When an As2 In5 N2 P1(11-20) slab (R3m) (3.9-Å-thick slab) is calculated with DFT (r2SCAN), the E_vac − E_CBM is 3.79 eV.
When a neutral Ag vacancy (next to 9 Ag, 2 Ca and 1 Zn) in CaAg11Zn (P-1) (26-atom cell) is calculated with DFT (r2SCAN), the mean radial displacement of the defect's first coordination shell (positive outward) is -0.035 Å and the largest displacement of a host atom is 0.122 Å.